Crystal, Symmetry, Functional, Result
Ti2MoCr, P4/nmm, r2SCAN meta-GGA, density 6.42 g cm⁻³; energy above the convex hull of competing phases 85 meV/atom; cohesive energy Ec 4.60 eV atom⁻¹; density of states at the Fermi level 1.06 per eV per atom
CTeO5, "C2/m, No. 12", r2SCAN+rVV10, density 4.16 g cm⁻³; energy above the convex hull of competing phases 168 meV/atom; cohesive energy Ec 4.50 eV atom⁻¹
GdSc3O6, "R-3m, No. 166", r2SCAN meta-GGA, density 5.23 g cm⁻³; energy above the convex hull of competing phases 239 meV/atom; cohesive energy Ec 6.90 eV atom⁻¹
Zr3PtB3, "P2/m, No. 10", r2SCAN meta-GGA, density 8.74 g cm⁻³; energy above the convex hull of competing phases 92 meV/atom; cohesive energy Ec 6.84 eV atom⁻¹; density of states at the Fermi level 0.44 per eV per atom
K2TiO2S, Cmcm, r2SCAN meta-GGA, density 2.77 g cm⁻³; energy above the convex hull of competing phases -18 meV/atom; cohesive energy Ec 4.87 eV atom⁻¹
Mo3B, "I-4m2, No. 119", r2SCAN meta-GGA, density 9.56 g cm⁻³; energy above the convex hull of competing phases 4 meV/atom; cohesive energy Ec 6.03 eV atom⁻¹; density of states at the Fermi level 0.45 per eV per atom
CrN2, P-6m2, r2SCAN meta-GGA, density 5.69 g cm⁻³; cohesive energy Ec 4.68 eV atom⁻¹
Ba3SrO3, P4/nmm, r2SCAN meta-GGA, density 4.70 g cm⁻³; energy above the convex hull of competing phases 41 meV/atom; cohesive energy Ec 4.74 eV atom⁻¹; density of states at the Fermi level 0.18 per eV per atom